elpasolite LaLiCs2Cl6 by r2SCAN+rVV10 → Li–Cl nearest-neighbor distance 2.55 angstrom, La–Cl nearest-neighbor distance 2.76 angstrom, Cs–Cl nearest-neighbor distance 3.76 angstrom